Simulation summary

OH/NH-terminated β-Si3N4(0001) (6.0 and 6.0 nm⁻², respectively), ordered monolayer of the silanetriol C7H10O3Si (O-H* + R-Si(OH)3 → O-Si(OH)2R* + H2O, R = benzyl), 2-molecule cell, 4 molecules/nm²
functional: r2SCAN+rVV10 on rev-vdW-DF2 geometries
remark: this kind of calculation missed its lab check; such changes were mostly too negative; the silanes aren't cross-linked
work function change upon coating (vacuum level shift, no band bending): -1.16 eV

interstitial H near the interface of amorphous ZrO2 on amorphous Al2O3, 4.7 Å into the amorphous Al2O3 from interface 2, bonded to 1 O at charge +1, bonded to 2 Al at charge -1
functional: HSE06
remark: one site in one model; one charge is only metastable; its depth differs with its charge; this method missed its lab check
defect level (+1/0) above EV of a-ZrO2: 5.52 eV
thermodynamic transition level (+1/0), energy below the conduction band minimum of amorphous ZrO2: -0.45 eV
defect level (+1/0) above EV of a-Al2O3: 5.28 eV
thermodynamic transition level (+1/0), energy below the conduction band minimum of amorphous Al2O3: 0.16 eV

4H-SiC(0001) that is otherwise covered with H, reaction H(g) + SiH3* → SiH2* + H2(g) (abstraction by a radical) at a surface Si atom, neighbouring Si capped by H, 0.98 nm² simulation cell
functional: ωB97M-V//r2SCAN+rVV10
remark: r2SCAN+rVV10 missed its lab check on barriers; no saddle was found
energetic span δE, max(Ej − Ei) with state j after state i, desorption included: 0.05 eV

bilayer of GaSe-type GaInS2 (S-Ga-In-S from the bottom) on SnSe2 in AbC BaaB stacking, anion positions in capital letters, lowest plane first, strained to remove the lattice mismatch
functional: rev-vdW-DF2
remark: not checked against measurements; sensitive to the choice of valence shells
energy relative to AbC AccA stacking: -0.19 meV per unit cell
van der Waals gap (distance between facing atomic planes): 3.055 angstrom

H-terminated diamond(111), with one H on each top C atom, ordered monolayer of the alkene C8H8 (C-H* + R-CH=CH2 → C-CH2CH2R*, R = phenyl), 2-molecule cell, 5.21 molecules/nm²
functional: rev-vdW-DF2
remark: not checked against measurements
monolayer formation energy per molecule from the uncoated substrate and the vapor (negative values favorable): -0.24 eV
ΔE_rxn per unit area (vs uncoated surface + gas, negative if exothermic): -1.3 eV/nm²

clean (111) surface of copper, N atom (bonded to 3 C and Al) of intact adsorbed AlH3(NMe3), coverage = 1.14/nm2
functional: r2SCAN ΔSCF on r2SCAN+rVV10 geometries
remark: its lab check passed, but had no case like this; at best metastable, as a reacted form is lower; the hole is probably overscreened in this small cell
N 1s core-level binding energy (CLBE, Fermi-level reference, aligned to one measured peak): 401.43 eV

HfSSe/HfSe2 heterobilayer (top/bottom) in AbC/AcB stacking, upper layer S-Hf-Se bottom to top, anion positions in capital letters, lowest plane first, strained to remove the lattice mismatch
functional: optB86b-vdW
remark: not checked against measurements
valence-band maximum (VBM) vs. vacuum above the slab: -5.506 eV
conduction band edge with respect to the vacuum level above the slab: -5.169 eV

silicon dangling bond back-bonded to three N atoms with an F atom added, near the interface of Si3N4 on the polar faces of GaN, 5.1 Å into amorphous Si3N4 from interface 2 (N face, (000-1), of GaN)
functional: HISS
remark: one site in one model; the site was built around H, so may be tight; a lower structure may be missing; not checked against measurements
passivation energy ΔE_pass w.r.t. molecular F2 at EF − E_VBM = Eg/2 in GaN (< 0 if exothermic): -6.03 eV
ΔEr of passivation by HF releasing 1/2 H2 (ΔEr < 0 exothermic), EF = midgap of GaN: -2.99 eV